clean Cu(111) surface, reaction [C8H17S]* + Hf(NMe2)4 → NMe2* + [C8H17S]Hf(NMe2)3 (Hf(NMe2)4 = tetrakis(dimethylamido)hafnium) at a full inhibitor layer of 1-octanethiol (bound by OctSH → C8H17S* + ½ H2; 6.1 per nm²), less one molecule per cell,, surface cell area 1.48 nm² / r2SCAN+rVV10 (remark: not checked against measurements; from a constrained structure, not a true saddle) / transition-state energy (relative to the separated reactants): 4.91 eV / activation barrier (from the adsorbed state): 5.52 eV
layered hexagonal ZnO alloyed with Mg (66.7% of the cation sublattice), flat layers imposed, epitaxially strained to the (0001) plane of the wurtzite phase at +2% biaxial strain, single Mg₃₂Zn₁₆O₄₈ SQS / HSE06 on r2SCAN+rVV10 geometries (remark: not checked against measurements) / energy relative to the wurtzite film: 62.5 meV per formula unit